{"compound": "Li5Mn3O8", "space_group": "P1, triclinic", "method": "r2SCAN meta-GGA", "largest atom-resolved magnetic moment [μ_B]": 3.12, "magnetic polarization J [T]": 0.00, "ferromagnetic stabilization energy relative to the lowest competing magnetic order [meV per magnetic atom]": -6}
{"compound": "Be3Co", "space_group": "I4/mmm, tetragonal", "method": "r2SCAN meta-GGA", "largest atom-resolved magnetic moment [μ_B]": 0.90, "magnetic polarization J [T]": 0.00, "abs(P(EF)) [%]": 0.0, "ferromagnetic stabilization energy relative to the lowest competing magnetic order [meV per magnetic atom]": -29}
{"compound": "Zn4MnN4F", "space_group": "I-4", "method": "r2SCAN+rVV10", "largest atom-resolved magnetic moment [μ_B]": 1.64, "magnetic polarization J [T]": 0.20, "ferromagnetic stabilization energy relative to the lowest competing magnetic order [meV per magnetic atom]": 2}
{"compound": "Cl6FeK3Na", "space_group": "C2/m, monoclinic", "method": "r2SCAN+U+rVV10", "remark": "the magnetic order is undecided", "largest atom-resolved magnetic moment [μ_B]": 3.56, "magnetic polarization J [T]": 0.11}
{"compound": "Na7Cr2Cl11", "space_group": "C2", "method": "r2SCAN+U", "remark": "the magnetic order is undecided", "largest atom-resolved magnetic moment [μ_B]": 3.45, "magnetic polarization J [T]": 0.20, "ferromagnetic stabilization energy relative to the lowest competing magnetic order [meV per magnetic atom]": 0.0}
{"compound": "inverse spinel nickel aluminate", "space_group": "Imma, orthorhombic", "method": "r2SCAN+U", "largest atom-resolved magnetic moment [μ_B]": 1.67, "magnetic polarization J [T]": 0.00, "ferromagnetic stabilization energy relative to the lowest competing magnetic order [meV per magnetic atom]": -7}
{"compound": "Cr4Se3S", "space_group": "P2", "method": "r2SCAN meta-GGA", "largest atom-resolved magnetic moment [μ_B]": 3.40, "magnetic polarization J [T]": 0.00, "ferromagnetic stabilization energy relative to the lowest competing magnetic order [meV per magnetic atom]": -19}
{"compound": "Mg4Ni2O8Si", "space_group": "I4/mmm, tetragonal", "method": "r2SCAN+U", "largest atom-resolved magnetic moment [μ_B]": 1.65, "magnetic polarization J [T]": 0.00, "ferromagnetic stabilization energy relative to the lowest competing magnetic order [meV per magnetic atom]": -117}
{"compound": "ClILa", "space_group": "C2/m, monoclinic", "method": "r2SCAN meta-GGA", "remark": "the magnetic order is undecided", "largest atom-resolved magnetic moment [μ_B]": 0.34, "magnetic polarization J [T]": 0.00, "ferromagnetic stabilization energy relative to the lowest competing magnetic order [meV per magnetic atom]": 0.0}
{"compound": "Cl3RbTi", "space_group": "C2/m, monoclinic", "method": "r2SCAN+U+rVV10", "largest atom-resolved magnetic moment [μ_B]": 1.48, "magnetic polarization J [T]": 0.00}
{"compound": "Co2Cs5O7", "space_group": "Fmm2, orthorhombic", "method": "r2SCAN+U", "largest atom-resolved magnetic moment [μ_B]": 2.84, "magnetic polarization J [T]": 0.00, "ferromagnetic stabilization energy relative to the lowest competing magnetic order [meV per magnetic atom]": -255}
{"compound": "Ce3SiCl3", "space_group": "Pm-3m", "method": "r2SCAN meta-GGA", "largest atom-resolved magnetic moment [μ_B]": 1.09, "magnetic polarization J [T]": 0.07, "abs(P(EF)) [%]": 14}